DFT results

CdY2Ge2 (P4/mbm, #127) was studied in DFT-r2SCAN, where its mean on site force constant (Y) equals 112 N/m, its mean on site force constant (Cd) equals 53 N/m and its mean on site force constant (Ge) equals 115 N/m.

Within DFT-r2SCAN, LuGd7O12 (I2_12_12_1, #24) is found to have a mean on site force constant (Gd) of 234 N/m, a mean on site force constant (Lu) of 238 N/m and a mean on site force constant (O) of 152 N/m.

PdLaGe2 (Cmcm, #63) was studied in DFT-r2SCAN, where its mean on site force constant (La) equals 85 N/m, its mean on site force constant (Pd) equals 128 N/m and its mean on site force constant (Ge) equals 109 N/m.

AgAlSi3O8 (P-1) was studied in DFT-r2SCAN, where its mean on site force constant (Ag) equals 47 N/m, its mean on site force constant (Al) equals 466 N/m, its mean on site force constant (Si) equals 772 N/m and its mean on site force constant (O) equals 377 N/m.

Within DFT-r2SCAN, BiB2O4(OH) (P31) is found to have a mean on site force constant (Bi) of 187 N/m, a mean on site force constant (H) of 274 N/m, a mean on site force constant (B) of 498 N/m and a mean on site force constant (O) of 371 N/m.

Ag2BaGe2 (I4/mmm, #139) was studied in DFT-r2SCAN, where its mean on site force constant (Ba) equals 75 N/m, its mean on site force constant (Ag) equals 48 N/m and its mean on site force constant (Ge) equals 86 N/m.

PrNaO2 (I4_1/amd, #141) was studied in DFT-r2SCAN, where its mean on site force constant (Na) equals 52 N/m, its mean on site force constant (Pr) equals 221 N/m and its mean on site force constant (O) equals 120 N/m.

Ba4Cu3ScO9 (Pm-3n) was studied in DFT-r2SCAN, where its mean on site force constant (Ba) equals 117 N/m, its mean on site force constant (Cu) equals 257 N/m, its mean on site force constant (Sc) equals 198 N/m and its mean on site force constant (O) equals 134 N/m.

tetragonal Na3PS4 (P-42_1c, #114) was studied in DFT-r2SCAN, where its mean on site force constant (Na) equals 30 N/m, its mean on site force constant (P) equals 371 N/m and its mean on site force constant (S) equals 135 N/m.

Within DFT-r2SCAN, MgZnSeS (P3m1) is found to have a mean on site force constant (Mg) of 109 N/m, a mean on site force constant (Zn) of 99 N/m, a mean on site force constant (Se) of 128 N/m and a mean on site force constant (S) of 135 N/m.

Ta7NdO19 (P-6c2, #188) was studied in DFT-r2SCAN, where its mean on site force constant (Nd) equals 179 N/m, its mean on site force constant (Ta) equals 488 N/m and its mean on site force constant (O) equals 246 N/m.

Within DFT-r2SCAN, Fe2Zr3Si3 (Cmcm, #63) is found to have a mean on site force constant (Zr) of 165 N/m, a mean on site force constant (Fe) of 169 N/m and a mean on site force constant (Si) of 183 N/m.